First-principles data

Q: What does r2SCAN+rVV10 give for one Mo adatom on Mo(110) with substitutional Al at x = 0.25 in the first atomic layer (remark: the added element's arrangement is assumed)?
A: The d_min(adatom–Mo) at the saddle point of the lowest-energy hopping path is 2.25 angstrom, the adatom height at the transition state of the easiest hop, relative to the clean surface's outermost atom is 1.76 angstrom, the net Bader charge at the saddle point of the lowest-energy hopping path is -0.41 e and the abs(μ_spin) on the adatom (Hirshfeld, easiest-hop saddle) is 1.82 μB.

Q: What does r2SCAN+rVV10 give for a single Ru atom adsorbed on a pseudomorphic Mo single layer on Ru(0001) (remark: the added element's arrangement is assumed)?
A: The shortest interatomic distance to Mo at the equilibrium adsorption site (lowest in energy) is 2.41 angstrom, the adatom z coordinate at its ground-state site, with the clean surface's topmost atom at z = 0 is 1.79 angstrom, the Bader partial charge at the energetically preferred site is -0.54 e and the abs(μ_spin) on the adatom (Hirshfeld, lowest site) is 0.00 μB.

Q: What does rev-vdW-DF2 give for Mo/β-Mo2N(001) (single adatom, clean surface)?
A: The d_min(adatom–Mo) at the saddle point of the lowest-energy hopping path is 2.24 angstrom, the adatom height at the transition state of the easiest hop, relative to the clean surface's outermost atom is 1.41 angstrom, the net Bader charge at the saddle point of the lowest-energy hopping path is 0.15 e and the abs(μ_spin) on the adatom (Hirshfeld, easiest-hop saddle) is 0.00 μB.